| Crystal | System | Method | Remark | Activation energy E_a (reference: reactants adsorbed separately) [eV] |
|---|---|---|---|---|
| reaction Ru(cymene)(chd)* + O* → Ru(cymene)* + cyclo[CH(O)CH2CH2CHCHCH]* on Ru(0001) | chd: 1,3-cyclohexadiene, cymene: p-cymene | rev-vdW-DF2 | this method missed its lab check; the path may rise further; the barrier may be too low, as DFT didn't follow the whole path; only an estimate, as no saddle converged | 2.96 |
| the reaction IrH(CO)3* + H* → Ir(CO)3* + H2* on Al/Ir-terminated IrAl(110) | - | optB88-vdW//rev-vdW-DF2 | the same calculation in rev-vdW-DF2 missed its lab check; only an estimate, as no saddle converged | 1.14 |
| elementary step acac* + H2O* -> Hacac* + OH* on the Mo(321) surface | Hacac: acetylacetone (enol), acac: acetylacetonate | RPBE//rev-vdW-DF2 | - | 0.57 |
| reaction Ir(EtCp)(cod)* + O* → Ir(EtCp)* + cyclo[CH(O)CH2CH2CHCHCH2CH2CH]* on Ir(111) | cod: 1,5-cyclooctadiene | RPBE//rev-vdW-DF2 | the path may rise further; only an estimate, as no saddle converged | 0.85 |
| the reaction Al(CH3)3F* + TaF4* → Al(CH3)2F* + Ta(CH3)F4* on Al-terminated Al3Ta(110) | - | r2SCAN+rVV10//rev-vdW-DF2 | the same calculation in rev-vdW-DF2 missed its lab check; the saddle is only one stage's, and another may be higher; DFT didn't follow the whole path | 0.34 |
| conversion of adsorbed Al(CH3)2 and adsorbed ScCl3 into adsorbed Al(CH3)2Cl and adsorbed ScCl2 on Al/Sc-terminated Al3Sc(111) | - | RPBE//rev-vdW-DF2 | the saddle is only one stage's, and another may be higher; DFT didn't follow the whole path | 1.14 |
| CCHCHC* + O* -> CCHCC* + OH* on Rh (211) | - | RPBE//rev-vdW-DF2 | the barrier may be too low, as DFT didn't follow the whole path | 1.53 |
| CCHCH2CH(O)CHC* + O* -> CCHCH(O)CH2CC* + OH* on W (110) | - | optB88-vdW//rev-vdW-DF2 | the same calculation in rev-vdW-DF2 missed its lab check | 1.66 |
| Al(CH3)3Cl* + Ti(CH3)Cl2* ⟶ Ti(CH3)2Cl2* + Al(CH3)2Cl* step at the Al-terminated γ-TiAl (110) slab | - | r2SCAN+rVV10//rev-vdW-DF2 | the same calculation in rev-vdW-DF2 missed its lab check; the energy of spin polarization is rev-vdW-DF2's; the saddle is only one stage's, and another may be higher; DFT didn't follow the whole path; the slab's lower magnetic state isn't used | 0.23 |
| TiF4* + H* → TiF3* + HF* on the Si-terminated C49-TiSi2(021) surface (lattice parameters a < c < b) | - | rev-vdW-DF2 | this method missed its lab check; only an estimate, as no saddle converged | 1.80 |
| CH2* + O* -> CH* + OH* on Ni (111) | - | optB88-vdW//rev-vdW-DF2 | the same calculation in rev-vdW-DF2 missed its lab check | 1.22 |
| Langmuir–Hinshelwood reaction between MoNI2* and H* giving MoNI* and HI* on Mo/N-terminated beta-Mo2N(001) | - | r2SCAN+rVV10//rev-vdW-DF2 | the same calculation in rev-vdW-DF2 missed its lab check; only an estimate, as no saddle converged | 1.98 |
| the reaction SiF* + H* → HF* + Si* on Si-terminated tetragonal MoSi2(112) | - | r2SCAN+rVV10//rev-vdW-DF2 | the same calculation in rev-vdW-DF2 missed its lab check; the surface itself rearranges | 2.33 |
| the reaction Ni(iPr-amd)* + H* → Ni* + HiPr-amd* on Al/Ni-terminated NiAl(110) | HiPr-amd: N,N'-diisopropylacetamidine, iPr-amd: N,N'-diisopropylacetamidinate | r2SCAN+rVV10//rev-vdW-DF2 | the same calculation in rev-vdW-DF2 missed its lab check; the saddle is only one stage's, and another may be higher; a much lower path may exist; DFT didn't follow the whole path | 1.66 |
| the reaction CCHCHO* + O* → CCHCO* + OH* on Cu(111) | - | rev-vdW-DF2 | this method missed its lab check | 1.18 |
| the reaction Ti(C2H5)F3* + H* → TiF3* + C2H6* on Al-terminated Al3Ti(110) | - | r2SCAN+rVV10//rev-vdW-DF2 | the same calculation in rev-vdW-DF2 missed its lab check | 0.78 |
| reaction Ni(Me-amd)* + H* → Ni* + HMe-amd* on Si-terminated NiSi2(111) | HMe-amd: N,N'-dimethylacetamidine, Me-amd: N,N'-dimethylacetamidinate | optB88-vdW//rev-vdW-DF2 | the same calculation in rev-vdW-DF2 missed its lab check | 1.64 |